Simulation summary

We ran HISS on interstitial oxygen near the interfaces of a HfO2/SiO2 bilayer dielectric on Si(110) (0.4 Å into the Si from interface 1, the upper (110) face of Si against SiO2, bonded to 2 Si at charge 0) (remark: one site in one model; shallow levels aren't counted) and found that its stable charge across the gap of Si is 0.00 e.